First-principles data

Compound; Space group; Theory; Formation energy from the elements [eV atom⁻¹]
Be1 S5 Zn4; I-4m2; DFT-PBE; -0.8
Bi1 Sb1 Te4; P-6m2; PBE+D3(BJ); 0.0